We ran r²SCAN ΔSCF on S on O's site in monoclinic HfO2 [P21/c] (charge 0, on the O site with 3 Hf at 2.04 to 2.14 Å, atom: Hf with 6 O at 2.04 to 2.34 Å and 1 S at 2.37 Å, 2.4 Å from the defect) (remark: such values missed their lab check, which had only other elements; the frozen core may make Hf's shifts 10 to 20% too large) and found that its E$_B$(Hf 4f) − E$_B$(Hf 4f, perfect crystal) is -0.26 eV, its initial-state component of the hafnium 4f XPS chemical shift, referenced to the defect-free host is -0.10 eV and its ΔE$_B$(Hf 4f) due to final-state effects (vs. the pristine host) is -0.16 eV.
We ran HSE06 ΔSCF on a Hf atom (bonded to 2 H at 1.92 to 2.00 Å and 6 O at 2.09 to 2.57 Å; bonded to the added H; 1.3 Å into the monoclinic HfO2 from the interface) at an O vacancy with added 2 H (charge -2; 1.2 Å into the monoclinic HfO2 from the interface) in a stack of amorphous SiO$_2$ with a monoclinic HfO$_2$(001) overlayer (remark: atoms' shifts narrowly missed their lab check; one small model of the interface; the frozen core made Hf's shifts 21% too large in test molecules) and found that its Hf 4f chemical shift relative to the same atom in the absence of the defect is -2.71 eV.
When a C substitutional on O complexed with a F substitutional on O in ZrHfO$_4$ [Pc, monoclinic] (polar orthorhombic phase, Hf and Zr in alternate (001) planes, charge -1, on the O site with 2 Hf at 2.12 to 2.24 Å and 2 Zr at 2.15 to 2.26 Å and the O site with 2 Zr at 2.03 to 2.16 Å and 1 Hf at 2.13 Å, atom: Hf with 5 O at 2.08 to 2.20 Å, 1 C at 2.15 Å and 1 F at 2.27 Å, 2.1 Å from the defect) is calculated with HSE06 ΔSCF on r²SCAN geometries (remark: such values missed their lab check, which had only other elements; the frozen core may make Hf's shifts 10 to 20% too large), the E$_B$(Hf 4f) − E$_B$(Hf 4f, perfect crystal) is -0.85 eV.